Calculated properties

Calculations on the cleavage of adsorbed SiH₂Cl₂ to adsorbed SiHCl₂ plus adsorbed H on Ru/Si-terminated CsCl-type RuSi(110) precovered to 16.5 Ru per nm² (0.97 nm² of surface per periodic cell) with r2SCAN+rVV10//rev-vdW-DF2 (remark: the same calculation in rev-vdW-DF2 missed its lab check on clean surfaces' barriers; the surface itself rearranges; the program warned about an electronic state; no saddle was found on the path; it binds differently on the clean surface; further bonds break past the saddle) yield an E_top − E_top(clean surface) for the proposed reaction path, both vs. gas phase of 0.45 eV.
Calculations on the reaction AlH3(N(CH3)3)* → AlH2(N(CH3)3)* + H* on Al-terminated γ-TiAl(110) precovered with 6.6 I per nm² (1.37 nm² of surface per periodic cell) with RPBE//rev-vdW-DF2 (remark: the surface itself rearranges; the layer rearranges into a higher form than its reference, and a lower one may exist; may include a further rebuilding of the surface; no saddle was found on the path; it binds differently on the clean surface; the top lies below the separated reactants or products) yield an E_top − E_top(clean surface) for the proposed reaction path, both vs. gas phase of 1.20 eV.